Crystal & Symmetry & System & Theory & Debye temperature derived from elastic moduli [K] \\
\hline
Ta2Mo3W3 & No. 47 & SL with (m, n) = (1, 1) & PBEsol & 371.5 \\
NbVRe2B4 & No. 38 & - & PET-OMAD-S (machine-learned potential) & 574.3 \\
Ir2Rh4Al3Ga3 & Pmmm & 1 + 1 superlattice & PBEsol & 393.5 \\
AlGaN2 & P3m1 & 2 + 2 superlattice & HSE06 & 760.4 \\
La2MnRh2 & No. 71 & - & PET-OMat-S (machine-learned potential) & 181.1 \\
PdAg4 & Immm & - & PET-OMAD-S (machine-learned potential) & 256.3 \\
LiSmTeSe & R3m & 1 + 1 superlattice & PET-OMat-S (machine-learned potential) & 190.4 \\
LaYAu2O4 & P-3m1 & 1 + 1 superlattice & MACE-MPA-0 (machine-learned potential) & 241.0 \\
BeCu2SiSe2S2 & No. 38 & SL with (m, n) = (1, 1) & PET-MAD-S 1.6 (machine-learned potential) & 355.2 \\
CsKBa2Sb2 & No. 164 & SL with (m, n) = (1, 1) & r²SCAN & 167.6 \\
SrCaO2 & No. 164 & SL with (m, n) = (3, 3) & r²SCAN & 528.4 \\
Ti6SnGeN2 & No. 12 & SL with (m, n) = (2, 2) & PBEsol & 512.7 \\
Ba2Mg4CoPt & No. 38 & SL with (m, n) = (1, 1) & MACE-MPA-0 (machine-learned potential) & 236.3 \\
CoCu2 & Cmcm & - & MACE-MPA-0 (machine-learned potential) & 362.7 \\
LaCuAuGaGe & No. 44 & SL with (m, n) = (1, 1) & PET-MAD-S 1.6 (machine-learned potential) & 255.4 \\
BaPt2CuAgAu & Cccm & 1 + 1 superlattice & PET-OMAD-S (machine-learned potential) & 223.1 \\
Y2Ir2Zn & Immm & - & SevenNet-0 (machine-learned potential) & 204.6 \\
ZrNi2SiGe & No. 107 & SL with (m, n) = (1, 1) & SevenNet-l3i5 (machine-learned potential) & 344.3 \\
Hf6SnGeN2 & No. 38 & SL with (m, n) = (1, 1) & PET-OMat-S (machine-learned potential) & 305.4 \\
Mg2RuAg & No. 123 & - & HSE12s & 381.5 \\
Eu2HFCl2 & No. 115 & SL with (m, n) = (1, 1) & SevenNet-0 (machine-learned potential) & 242.7 \\
BaSrFe2Co2P4 & No. 21 & SL with (m, n) = (1, 1) & PBEsol & 437.5 \\
Ba2AgIrS4 & No. 12 & SL with (m, n) = (1, 1) & PET-MAD-S 1.6 (machine-learned potential) & 168.5 \\
Pd4TeS & P-3m1 & 2 + 2 superlattice & PBEsol & 201.6 \\